First-principles data

We ran DFT (r2SCAN) on zirconium vanadium oxide (Zr11VO24) (P1, triclinic) and found that its E_f is -3.63 eV atom⁻¹. When AsCu3S4 (P-43m, cubic) is calculated with hybrid DFT (HSE06) (remark: without LO-TO splitting), the highest-frequency Γ mode without LO–TO splitting is 353 cm^-1.